Task: estimate the transition-state theory on optB88-vdW//r2SCAN+rVV10 (no better than guessing on published processes) result for the initial uptake of bis(ethylbenzene)molybdenum after the inhibitor acetic acid (100 Pa; a full layer wherever it stays) on pair of bare Mo(110) and, as its reference, amorphous SiO2 with 4.1 OH/nm² (precursor at 10 Pa) (remark: r2SCAN+rVV10 missed its lab check on sticking probabilities; first steps on ideal surfaces, not a film's selectivity; one patch of a glass that a learned potential made; the limits are for a further step that takes 1 s or no time; the slab has a lower form; this approach missed its lab check on selectivity; uptake on SiO2 is rough).
Answer: log10 uptake-rate ratio, Mo(110) over SiO2, at 150 °C (lower bound) -0.3 and upper bound of log_10(r_Mo(110)/r_SiO2), r = uptake rate, at 150 °C 19.1